When the (100) surface of SrAgAl2Si [Imm2] (4.2 Å film) is calculated with r2SCAN+SOC, the density of states within about 0.2 eV of the Fermi level is 0.420 states/eV per atom.
When Ba2Pd3Sb4Y [C222] is calculated with r2SCAN+SOC, the density of states within about 0.4 eV of the Fermi level is 0.358 states/eV per atom.
When AuBrCa2O2 [R-3m] is calculated with MGGAC (remark: doubtful), the hole mass (harmonic mean over directions) is 3.026 m_e.
We ran HSE12s on a neutral Sc interstitial in Sc3Ge2 [R-3] (30-atom cell) and found that its density of states within about 0.4 eV of the Fermi level is 0.579 states/eV per atom.
We ran r2SCAN+SOC on neutral antisite Sn on the Te sublattice (SnTe) (next to 2 Re and 1 Sn) in Re3S4SnTe4 [R3m] (24-atom supercell) and found that its density of states within about 0.4 eV of the Fermi level is 0.399 states/eV per atom.
We ran r2SCAN+SOC on a neutral As interstitial in In5AlAs6 [Pm] (24-atom cell, from the pure elements) (remark: doubtful: it includes the strain energy of another functional's geometry) and found that its defect formation energy is 2.98 eV.
We ran PET-OMat-S (machine-learned potential) on Al2CuNi [Fm-3m] and found that its longitudinal speed of sound in a polycrystal is 6.070 km/s, its transverse speed of sound in a polycrystal is 3.103 km/s and its elastic Debye temperature is 445.7 K.
When the Ir2Sc4Si(0001) surface [R-3m] (14.6 Å thin film) is calculated with r2SCAN+SOC, the theoretical band gap is 0.00 eV.
When the Cd3HgS5Zn(11-20) surface [R3m] (8.1 Å thin film) is calculated with SOGGA (remark: doubtful: it includes the strain energy of another functional's geometry), the surface energy is 0.35 J/m2.
We ran GGA-PBEsol on a neutral C vacancy (VC) (next to 3 Hf and 3 Ta) in C7Hf5Ta2 [P-1] (28-atom cell, μ_i = μ_i(pure element)) (remark: doubtful: it relaxed to a cell whose proportions differ from the given one's by over 8%) and found that its defect formation energy is 1.15 eV.
When neutral antisite Zn on the Hg sublattice (ZnHg) (site 1 of 2) in HgS4Zn3 [R3m] (48-atom supercell) is calculated with GGA-PBEsol, the theoretical widest gap near the Fermi level is 0.664 eV and the theoretical gap between filled and empty levels is 0.664 eV.
We ran GGA-PBEsol on the NSnTi2(11-20) surface [R3m] (4.6 Å thin film) and found that its surface energy is 1.80 J/m2.
When a substitutional Co impurity at the Ir site (CoIr) in AlIr2Mg3Y3 [P31m] (1 out of 6) is calculated with r2SCAN+rVV10, the density of states within about 0.4 eV of the Fermi level is 0.613 states/eV per atom.
When Cd2Mg2S3Se2Zn [Cm] is calculated with HSE, the energy of formation is -1.08 eV/atom.
When Ga9Ir2Y3 [C2/m] is calculated with r²SCAN, the lattice constant a is 13.06 Å, the lattice constant b is 9.427 Å and the lattice constant c is 4.235 Å.
When C2SSc4Se [Amm2] is calculated with PET-OMAD-S (machine-learned potential), the volume is 15.4 Å³/atom.
When Si substituting for Ga in rock-salt GaTe [Fm-3m] (1 in 27) is calculated with HSE (remark: doubtful), the density of states within about 0.4 eV of the Fermi level is 0.435 states/eV per atom.
We ran HSE on the (001) surface of LaRhIn2 [Cmcm] (4.0 Å film) and found that its work function is 3.46 eV.
When AlCl5Y4 [C2/m] is calculated with AM05, the theoretical band gap is 0.00 eV.
We ran HSE on the Ag4O4Si(001) surface [P42/n] (4.6 Å thin film) and found that its mean distance to the nearest neighbour is 1.860 Å, its distance between the film's outermost nuclei is 4.014 Å and its shortest distance between two atoms is 1.607 Å.
When a neutral F interstitial in K2NaCrF6 [Fm-3m] (30-atom cell) is calculated with PBEsol+U, the net spin moment of the cell is 8 μB and the largest spin moment on one atom is 2.781 μB.
When a substitutional Cu impurity at the Al site (CuAl) in gamma-AlTi [P4/mmm] (1 out of 16) is calculated with BLYP, the density of states within about 0.4 eV of the Fermi level is 0.922 states/eV per atom.
When a substitutional In impurity at the Sn site (In(Sn)) (6-fold site) in Sn6V6Y [P6/mmm] (16.7% In doping) is calculated with OFR2, the density of states within about 0.4 eV of the Fermi level is 0.691 states/eV per atom.
We ran DFT-LDA on Au2CuIn [I4/mmm] and found that its density of states within about 0.2 eV of the Fermi level is 0.276 states/eV per atom and its mean Fermi velocity is 13.40 10⁵ m/s.
When Mg2NaP2Rb [P4mm] is calculated with PET-OMat-S+D3(BJ) (machine-learned potential), the bulk modulus is 27 GPa.
We ran r²SCAN on FeH2O5P [C2/c] (remark: not the ground state) and found that its largest spin moment on one atom is 4.067 μB.
When Ni2Se3Sn [P-3m1] is calculated with HSE, the volume is 19.2 Å³/atom.
We ran SOGGA11 on NbPt9Sc2 [P4/mmm] and found that its density of states within about 0.4 eV of the Fermi level is 0.402 states/eV per atom.
When Zn substituting for Al in Ga3AlPAs3 [Pmm2] (1 in 4) is calculated with r²SCAN (remark: doubtful), the substitution energy is 1.16 eV.
We ran r²SCAN on a (110) film of MoNi2Zn (about 7 Å thick, with Cr for the outermost Mo) and found that its density of states within about 0.2 eV of the Fermi level is 0.681 states/eV per atom, its spin polarisation near the Fermi level is 27.83 % and its largest spin moment on one atom is 3.365 μB.
When In2Ga2Se3Te [Pm] is calculated with r2SCAN+D3(BJ), the hole mass (harmonic mean over directions) is 0.262 m_e, the shear modulus (Hill average) is 17.01 GPa, the Young's modulus (Hill average) is 42.12 GPa and the Poisson's ratio (Hill average) is 0.238.
When a neutral Ba vacancy (VBa) (4-fold site) in Ba4InMg [P4/mmm] (24-atom supercell) is calculated with r²SCAN, the density of states within about 0.4 eV of the Fermi level is 1.062 states/eV per atom.